Computed values

compound  symmetry  system  theory  ⟨ε⊥⟩ [%]
rhombohedral HfZr2Nb2N5  R3m  ε_[0001] = -1%, uniaxial  r²SCAN  0.353